First-principles data

transition-state theory on r2SCAN+rVV10 (no better than guessing on published processes) gives the initial uptake of HfI4 after the inhibitor acetylacetone (enol) (100 Pa; a layer with a one-molecule gap in each cell wherever it stays) on clean Ru(0001) surface versus an a-HfO2 surface with 6.7 OH groups per nm² (at 10 Pa precursor) (remark: this method missed its lab check on sticking probabilities; first steps on ideal surfaces, not a film's selectivity; one patch of a glass that a learned potential made; this approach missed its lab check on selectivity; uptake on HfO2 is rough; uptake on Ru(0001) may be too high) a log10(R_Ru(0001)/R_HfO2) for uptake at 250 °C of 3.8 and a log10(R_Ru(0001)/R_HfO2) for uptake at 350 °C of 4.1.